Compound & Space group & Case & Theory & Remark & Result \\
\hline
SrIrNiBiSb & P4/nmm & - & PET-OMat-S (machine-learned potential) & - & formation energy from the elements -0.39 eV atom⁻¹ \\
FeSc$_2$Si$_2$ & Immm & - & DFT-r2SCAN & - & density of states N(E) averaged over approximately E$_F$ ± 0.2 eV 0.530 states/eV per atom; G$_H$ 90.38 GPa; aggregate Young's modulus Y (VRH) 221.6 GPa; polycrystalline Poisson's ratio ν (Hill average) 0.226; longitudinal acoustic velocity (polycrystalline average) 7.780 km s⁻¹; transverse acoustic velocity v$_T$ in polycrystalline form 4.628 km s⁻¹ \\
HfNb$_2$Pd$_{15}$Si$_3$ & Cmmm & ε_[010] = +0.8%, uniaxial & DFT-PBEsol & - & density of states N(E) averaged over approximately E$_F$ ± 0.4 eV 0.624 states/eV per atom; strain energy E$_s$ 0.567 meV/atom; σ (uniaxial, tension positive) 1.579 GPa \\
In$_2$S$_4$Zn & - & 2D slab & DFT-PBEsol & doubtful & average two-dimensional elastic modulus E$_{2D}$ 96.23 N/m \\
Ca6In2O & Fm-3m & +2% biaxial strain in the (110) plane, other dimensions held & DFT-r2SCAN & - & density of states N(E) averaged over approximately E$_F$ ± 0.2 eV 1.001 states/eV per atom; strain energy E$_s$ 5.945 meV/atom; average in-plane stress (σ$_{xx}$ + σ$_{yy}$)/2 (tensile > 0) 1.679 GPa \\
Au$_3$NbS$_3$Se & R3m & - & DFT-HSE06 & - & density ρ 6.692 g/cm^3; nearest-neighbor distance averaged over all atoms 2.411 Å; unit cell dimension a 8.529 Å; lattice constant c 10.15 Å; average Au-site bond length (6 nearest neighbors) 2.680 Å \\
Al$_2$In$_2$N$_7$Sc$_3$ & R3m & - & PET-OMAD-S (machine-learned potential) & - & G$_H$ 129.3 GPa; aggregate Young's modulus Y (VRH) 319.0 GPa; C$_{11}$ 392.9 GPa; C$_{12}$ 121.8 GPa; C$_{13}$ 87.36 GPa; C$_{33}$ 419.4 GPa \\
Br$_3$Na$_2$Tl & Immm & - & mBEEF & - & CBM effective mass 0.80 m₀ \\